When a single Ir adatom on Cu(110) under 3% of biaxial tension is calculated with r2SCAN+rVV10 (remark: this method missed its lab check on metal adatoms; one such structure, met by chance), the adsorption energy from the free atom, once it has entered or rearranged the surface is -6.273 eV.